amorphous SiO2 capped with amorphous HfO2, O atom (bonded to 1 Si at 1.63 Å and 2 Hf at 2.15 to 2.17 Å; 4.7 Å from the defect's centre; 0.2 Å into the amorphous SiO2 from the interface) at an O vacancy with added 2 F (charge 0; 0.8 Å into the amorphous HfO2 from the interface) in a stack | HSE06 ΔSCF (remark: atoms' shifts narrowly missed their lab check; one small model of the interface; includes a wider rearrangement of the stack; includes this model's interface dipole) | O 1s core-electron binding energy shift (ΔCEBE), zeroed at the interior average of the amorphous HfO2 film without the defect 1.07 eV
β-Si3N4 (10-10) with surface densities of 4.5 nm⁻² for NH2 and 4.5 nm⁻² for NH, O atom (in O2; bonded to O; accepting an H bond from N) of reacted O3 (split into H2NO (with NH2 from the slab, with no bond to the surface) and O2 (on Si)), surface coverage 0.76 nm⁻² | r2SCAN ΔSCF on r2SCAN+rVV10 geometries (remark: not checked against measurements; other products may be lower; less sure, as electrons probably drifted into a level that the hole pulls down) | O 1s core-level shift relative to O bonded to 2 O in gas-phase O3 -10.88 eV | final-state relaxation contribution to the O 1s core-level shift, referenced to O bonded to 2 O in the free O3 molecule -3.65 eV
Hf0.5Zr0.5O2/SiO2 (IL)/Si(001), O atom (bonded to 2 Si at 1.62 to 1.69 Å with an angle of 158°; 2.4 Å from the defect's centre; 2.2 Å into the amorphous SiO2 from the SiO2/Hf0.5Zr0.5O2 interface nearest the channel's lower face) at an O vacancy (charge 0; 0.1 Å into the amorphous Hf0.5Zr0.5O2 from the SiO2/Hf0.5Zr0.5O2 interface nearest the channel's lower face) in a stack | r2SCAN ΔSCF on HSE06 geometries (remark: atoms' shifts narrowly missed their lab check; one small model of the interface) | O 1s core-level shift (CLS) referenced to the same atom in the defect-free cell -0.75 eV
surface-hydroxylated (0001) α-Al2O3 (areal density of bridging OH = 15.3 nm⁻²), O atom (in a molecule with no bond to the surface; bonded to C; one of 3 alike) of intact adsorbed tricarbonyl(1,3-cyclohexadiene)ruthenium, surface coverage 0.73 nm⁻² | HSE06 ΔSCF on r2SCAN+rVV10 geometries (remark: not checked against measurements) | core-level O 1s binding-energy shift (relative to O bonded to C in gaseous Ru(chd)(CO)3) -0.90 eV
(110)Si/SiO2 structure, O atom (bonded to 2 Si at 1.62 to 1.64 Å with an angle of 135°; 3.7 Å from the defect's centre; 0.2 Å into the amorphous SiO2 from the interface) at interstitial H (charge +1; 1.7 Å into the Si from the interface) in a stack | r2SCAN ΔSCF on HSE06 geometries (remark: atoms' shifts narrowly missed their lab check; one small model of the interface) | O 1s core-electron binding energy shift (ΔCEBE), zeroed at the interior average of the amorphous SiO2 film without the defect -0.51 eV
Ga2O3 with an amorphous structure, O atom (neighbours Ga at 1.80 Å (which has 4 O), Ga at 1.83 Å (4 O); 2.9 Å from the defect) at an O vacancy holding two H (charge 0; as two H on metals; the missing O was bonded to 3 Ga; nearest metals Ga at 1.7 Å, Ga at 2.1 Å, Ga at 2.9 Å, Ga at 3.2 Å and Ga at 3.5 Å) | HSE06 ΔSCF on r2SCAN geometries (remark: not checked against measurements; a learned potential made the glass) | O 1s XPS binding energy shift vs. the mean over O atoms in the defect-free film -0.91 eV
amorphous InGaZnO_x (In/Ga/Zn molar ratio 2/1/3), O atom (of those within 4 Å) whose 1s level changes most at an O vacancy holding one H (charge -1; with two electrons trapped on metals) | HSE06 ΔSCF on r2SCAN geometries (remark: not checked against measurements; a learned potential made the glass; without the cell's charged background, about 0.2 eV higher per unit of positive charge; most sites may ionize in a larger cell; some sites aren't minima in HSE06; some sites include a lasting rearrangement of the glass; most sites are probably less stable than at charge +1) | O 1s core-level shift (CLS) averaged over 25 sites and referenced to the mean O binding energy in the defect-free film -0.35 eV | lowest O 1s core-level shift among 25 sites, relative to the mean O 1s binding energy of the defect-free film -1.18 eV | highest O 1s core-level shift among 25 sites, relative to the mean O 1s binding energy of the defect-free film 0.38 eV | average O 1s binding energy shift of the 3 O atoms coordinated by 1 In, 1 Ga and 2 Zn, with respect to the O average in the defect-free film 0.19 eV | O 1s XPS binding energy shift from the oxygen average of the defect-free film, mean of the 5 sites coordinated to 1 In and 2 Zn -0.73 eV
monoclinic hafnium(IV) oxide, N at an interstitial site adjacent to Ti substituting for Hf (N_i–Ti_Hf), charge +3, atom: O with 1 N at 1.44 Å and 3 Hf at 2.32 to 2.34 Å, 1.4 Å from the defect | r2SCAN ΔSCF (remark: such values missed their lab check) | O 1s BE shift referenced to the same crystallographic site in the pristine host 2.67 eV | O 1s BE shift referenced to the mean over O sites in the pristine host 2.91 eV | initial-state component of the oxygen 1s XPS chemical shift, referenced to the same crystallographic site in the defect-free host 2.56 eV | ΔE_B(O 1s) due to final-state effects (vs. the same site in the pristine host) 0.11 eV
amorphous oxide of In and Ga in the atomic ratio 2:1, O atom (of those within 4 Å) whose 1s level changes most at interstitial H (charge -1) | r2SCAN ΔSCF (remark: not checked against measurements; a learned potential made the glass; without the cell's charged background, about 0.2 eV higher per unit of positive charge; some sites aren't minima in HSE06; some sites include a lasting rearrangement of the glass; most sites probably have a lower form) | O 1s core-level shift (CLS) averaged over 32 sites and referenced to the mean O binding energy in the defect-free film -0.32 eV | lowest O 1s core-level shift among 32 sites, relative to the mean O 1s binding energy of the defect-free film -0.88 eV | highest O 1s core-level shift among 32 sites, relative to the mean O 1s binding energy of the defect-free film 0.52 eV | O 1s XPS binding energy shift from the oxygen average of the defect-free film, mean of the 10 sites coordinated to 2 In and 1 Ga -0.53 eV | O 1s XPS binding energy shift from the oxygen average of the defect-free film, mean of the 3 sites coordinated to 2 In and 2 Ga -0.23 eV | mean O 1s core-level binding-energy shift over the 6 sites bonded to 3 In (relative to the O mean in the defect-free film) -0.26 eV
(0001)-oriented wurtzite-phase ZnO, surface-hydroxylated to 5.6 bridging OH groups/nm², O atom (in OH; bonded to H, and to 3 Zn of the surface) of reacted HCOOH (split into OH (on Zn) and CHO (on O and Zn)), surface coverage 0.92 nm⁻² | PBEsol ΔSCF on r2SCAN+rVV10 geometries (remark: not checked against measurements; the slab has an unscreened polarization field; other products may be lower) | O 1s binding energy shift relative to O bonded to H and C in gas-phase HCOOH -6.16 eV
4H-carborundum, O substituting for C adjacent to Be substituting for Si (O_C–Be_Si), 4H polytype, charge 0, on the C site with 4 Si at 1.88 to 1.90 Å and the Si site with 4 C at 1.88 to 1.89 Å, atom: O with 3 Si at 1.86 Å, part of the defect | r2SCAN ΔSCF (remark: such values missed their lab check) | O 1s core-level binding energy shift relative to substitutional O on the C site in charge state +2 -1.00 eV | initial-state contribution to the O 1s core-level shift relative to substitutional O on the C site in charge state +2 -1.47 eV | final-state relaxation contribution to the O 1s BE shift (reference: O on the C sublattice at charge +2) 0.47 eV
Si4O5N2 on Si(001), added O atom (bonded to 2 Si at 1.59 to 1.78 Å with an angle of 134°; 0.5 Å into the amorphous Si4O5N2 from the interface) at a Si dangling bond (backed by three Si, a model of the Pb1 centre) with added O (charge -1; 0.2 Å into the Si from the interface) in a stack | PBEsol ΔSCF on HSE06 geometries (remark: atoms' shifts narrowly missed their lab check; one small model of the interface) | O 1s core-electron binding energy shift (ΔCEBE), zeroed at the interior average of the amorphous Si4O5N2 film without the defect -2.93 eV | O 1s ΔBE (initial-state part, ref. mean BE inside a-Si4O5N2 without the defect) -1.92 eV | final-state contribution to the O 1s core-level shift relative to the mean line inside defect-free amorphous Si4O5N2 -1.01 eV
monoclinic zirconium(IV) oxide (space group P21/c), Ge substituting for Zr adjacent to Ca substituting for Zr (Ge_Zr–Ca_Zr), charge -2, atom: O with 1 Ge at 1.82 Å, 1 Zr at 2.10 Å and 1 Ca at 2.34 Å, 1.8 Å from the defect | HSE06 ΔSCF on r2SCAN geometries (remark: such values missed their lab check) | O 1s BE shift referenced to the same crystallographic site in the pristine host -0.57 eV | O 1s BE shift referenced to the mean over O sites in the pristine host -0.82 eV
In2O3 with an amorphous structure, O atom (neighbours In at 2.01 Å (which has 5 O), In at 2.08 Å (5 O), In at 2.09 Å (5 O); 2.44 Å from the defect) at an O vacancy (charge +2; the missing O was bonded to 3 In; nearest metals In at 2.1 Å, In at 2.2 Å, In at 2.4 Å, In at 2.8 Å and In at 3.3 Å) | HSE06 ΔSCF on r2SCAN geometries (remark: not checked against measurements; a learned potential made the glass; without the cell's charged background, about 0.2 eV higher per unit of positive charge) | O 1s XPS binding energy shift vs. the mean over O atoms in the defect-free film 0.21 eV
amorphous oxide of In and Zn in the atomic ratio 2:1, O atom (neighbours Zn at 1.92 Å (which has 5 O), Zn at 1.94 Å (4 O), In at 2.15 Å (4 O); 3.05 Å from the defect) at an O vacancy holding one H (charge +1; as H on metal; the missing O was bonded to 3 In; nearest metals In at 1.7 Å, In at 2.0 Å, In at 3.3 Å, Zn at 3.5 Å and In at 3.6 Å) | LAK ΔSCF on r2SCAN geometries (remark: not checked against measurements; a learned potential made the glass; includes a lasting rearrangement of the glass; without the cell's charged background, about 0.2 eV higher per unit of positive charge) | O 1s XPS binding energy shift vs. the mean over O atoms in the defect-free film -0.54 eV
amorphous oxide of In and Zn in the atomic ratio 1:3, O atom (neighbours Zn at 1.97 Å (which has 4 O), Zn at 1.98 Å (3 O), Zn at 2.07 Å (4 O), In at 2.31 Å (5 O); 2.62 Å from the defect) at an O vacancy holding one H (charge +1; as H on metal; the missing O was bonded to 2 In and 2 Zn; nearest metals Zn at 1.9 Å, Zn at 2.2 Å, In at 2.4 Å, In at 2.4 Å and Zn at 3.1 Å) | LAK ΔSCF on r2SCAN geometries (remark: not checked against measurements; a learned potential made the glass; without the cell's charged background, about 0.2 eV higher per unit of positive charge) | O 1s XPS binding energy shift vs. the mean over O atoms in the defect-free film 0.48 eV